Computed values

Compound; Functional; Remark; Migration barrier of the Mo self-interstitial (along [1-10]) [eV]
Mo self-diffusion along the Σ3 (112)[1-10] symmetric tilt grain boundary in bcc Mo; RPBE; "the same calculation in r2SCAN missed its lab check; may depend on the cell's width"; 1.03